Simulation summary

With HSE, we obtain for BiLuLi₂Te₄ [P2/m] a min. optical phonon freq. at Γ (imag. as negative) of 32.35 cm^-1.